Simulation summary

We ran RPBE + defect scattering theory on a pair made of the N interstitial and a Zr vacancy (N_i–V_Zr) in ZrAl (space group Cmcm, No. 63) (in a hole beside the vacant site) (remark: not checked against measurements; another form has nearly the same energy) and found that its orientationally averaged specific residual resistivity (dilute limit) is 51.2 μΩ cm per at.%.

We ran r²SCAN+rVV10 on an α-In2Se3-type monolayer of AlInTe3 (Te-Al-Te-In-Te from the bottom) (the polar form is the one with its fourfold metal below, uniform polarization reversal at fixed lattice, starting with the fourfold metal below and sixfold above, s is the path length over all atoms) (remark: not checked against measurements) and found that its electrostatic potential difference Δφ at reaction coordinate s = 0.36 Å, vacuum above minus below is -1.10 V, its electrostatic potential difference Δφ at reaction coordinate s = 0.82 Å, vacuum above minus below is -0.97 V, its electrostatic potential difference Δφ at reaction coordinate s = 1.31 Å, vacuum above minus below is -0.80 V, its electrostatic potential difference Δφ at reaction coordinate s = 1.71 Å, vacuum above minus below is -0.61 V, its electrostatic potential difference Δφ at reaction coordinate s = 2.19 Å, vacuum above minus below is -0.35 V and its electrostatic potential difference Δφ at reaction coordinate s = 2.62 Å, vacuum above minus below is -0.12 V.